Computed values

[r2SCAN] Sr5Ga6O14 in #14: mean atoms-in-molecules (AIM) basin volume for Sr = 17.0 Å³, mean atoms-in-molecules (AIM) basin volume for Ga = 9.1 Å³, mean atoms-in-molecules (AIM) basin volume for O = 16.0 Å³
[r2SCAN+rVV10] Ba7TeSe5 in #63: mean atoms-in-molecules (AIM) basin volume for Ba = 31.3 Å³, mean atoms-in-molecules (AIM) basin volume for Te = 59.6 Å³, mean atoms-in-molecules (AIM) basin volume for Se = 43.1 Å³
[r2SCAN+U] FeSe3O9 in #9: mean atoms-in-molecules (AIM) basin volume for Fe = 9.5 Å³, mean atoms-in-molecules (AIM) basin volume for Se = 11.4 Å³, mean atoms-in-molecules (AIM) basin volume for O = 16.5 Å³
[r2SCAN] Y3Ru4Ga4 in #71: mean atoms-in-molecules (AIM) basin volume for Y = 15.1 Å³, mean atoms-in-molecules (AIM) basin volume for Ru = 21.8 Å³, mean atoms-in-molecules (AIM) basin volume for Ga = 17.7 Å³